{"formula": "(101̄1) Ca1 O6 Ru2 surface", "sg": "P3̄1m", "case": "terminated by a half layer of Ca, with O beneath, from the bulk band edges", "xc": "r2SCAN", "conduction band minimum below the vacuum level [eV]": 5.25}
{"formula": "(110) Dy3 Ga1 S6 surface", "sg": "Cmc2₁", "case": "S-terminated, with Dy beneath, from the bulk band edges", "xc": "HSE06", "remark": "4f levels left out", "conduction band minimum below the vacuum level [eV]": 3.27}
{"formula": "(101) Ag2 Cd1 Se2 Si1 Te2 surface", "sg": "Fmm2", "case": "terminated by 2 Te, with Se beneath, from the bulk band edges", "xc": "HSE06", "conduction band minimum below the vacuum level [eV]": 4.60}
{"formula": "(001) Ca1 F5 Fe1 surface", "sg": "P2₁/c", "case": "terminated by a half layer of F, with F, Fe, F, F, F, 2 Ca, F, F, F, Fe, F, 2 F and F beneath, from the bulk band edges", "xc": "HSE06", "conduction band minimum below the vacuum level [eV]": 4.42}
{"formula": "(101) Ba3 Ge1 O5 surface", "sg": "P4/ncc", "case": "terminated by a half layer of O, with O, O, Ba₂O, O, Ba₂Ge₂, O, Ba₂O, O, O, 2 O and O beneath, from the bulk band edges", "xc": "r2SCAN", "conduction band minimum below the vacuum level [eV]": 0.65}
{"formula": "(101) zircon-type scandium arsenate surface", "sg": "I4₁/amd", "case": "Sc-terminated, with 2 O beneath, from the bulk band edges", "xc": "HSE06", "conduction band minimum below the vacuum level [eV]": 1.75}
{"formula": "BaMnF4", "sg": "Cmc21", "case": "(010) surface, ending in F over F and Ba, from the bulk band edges", "xc": "HSE06", "conduction band minimum below the vacuum level [eV]": 1.25}
{"formula": "(011) monazite-type yttrium phosphate surface", "case": "O-terminated, with O and YP beneath, from the bulk band edges", "xc": "r2SCAN", "conduction band minimum below the vacuum level [eV]": 1.32}
{"formula": "GaCrNbO6", "sg": "P42nm", "case": "(100) surface, ending in 3 O over GaCrNb, from the bulk band edges", "xc": "HSE06", "conduction band minimum below the vacuum level [eV]": 6.52}
{"formula": "(101̄2) As2 Cd2 Sr1 surface", "sg": "P3̄m1", "case": "terminated by a half layer of Sr, with Cd beneath, from the bulk band edges", "xc": "r2SCAN+rVV10", "conduction band minimum below the vacuum level [eV]": 2.78}
{"formula": "IOF3", "sg": "P212121", "case": "(001) surface, ending in F over F and I, from the bulk band edges", "xc": "r2SCAN+rVV10", "conduction band minimum below the vacuum level [eV]": 5.01}
{"formula": "(210) Co1 Si1 V1 surface", "sg": "Pnma", "case": "Si-terminated, with V beneath, from the bulk band edges", "xc": "r2SCAN", "conduction band minimum below the vacuum level [eV]": 4.75}
{"formula": "Sr3ZnCoO6", "sg": "C2/c", "case": "(001) surface, ending in O over Co, from the bulk band edges", "xc": "HSE06", "conduction band minimum below the vacuum level [eV]": 4.17}
{"formula": "(001) Gd1 O24 Y15 surface", "sg": "C2", "case": "YO₂-terminated, with O, 2 Y, O, YO₂, YO₃ and 2 Y beneath, from the bulk band edges", "xc": "HSE06", "conduction band minimum below the vacuum level [eV]": 0.35}
{"formula": "(001) C₁₀H₈N₆Se₂Zn surface", "sg": "Cmce", "case": "Se-terminated, with 2 H, C₂N₂ (out of C₂N₃), C, C₄H₄, C₂N₃, 2 H and Zn beneath, from the bulk band edges", "xc": "r2SCAN+rVV10", "conduction band minimum below the vacuum level [eV]": 4.13}
{"formula": "(401̄) S3 Se1 Zr2 surface", "sg": "C2/m", "case": "Se-terminated, with S, Zr and S beneath, from the bulk band edges", "xc": "r2SCAN+rVV10", "conduction band minimum below the vacuum level [eV]": 5.34}